trigonal TiCrN<sub>2</sub> in No. 156, +0.75% uniaxial deformation along [0001] by vdW-DF-cx => electronic density of states near the Fermi level (within about 0.2 eV) 0.662 states/eV per atom, average v<sub>F</sub> 3.359 10⁵ m/s, degree of spin polarisation around E<sub>F</sub> -17.73 %, largest on-site spin moment 2.075 μ_B
hexagonal hafnium monosilicide in No. 194, P = 6 GPa by DFT (LDA) (remark: doubtful: the k-mesh, or the interpolation on it, may be too coarse) => electronic density of states near the Fermi level (within about 0.2 eV) 0.362 states/eV per atom, average v<sub>F</sub> 4.310 10⁵ m/s
trigonal Ta<sub>3</sub>NbC<sub>2</sub>N<sub>2</sub> in No. 156, -1% uniaxial deformation along [0001] by DFT (LDA) => electronic density of states near the Fermi level (within about 0.2 eV) 0.611 states/eV per atom
tetragonal LiPd<sub>2</sub>Tl in No. 139 by WC => electronic density of states near the Fermi level (within about 0.2 eV) 0.255 states/eV per atom, average v<sub>F</sub> 9.653 10⁵ m/s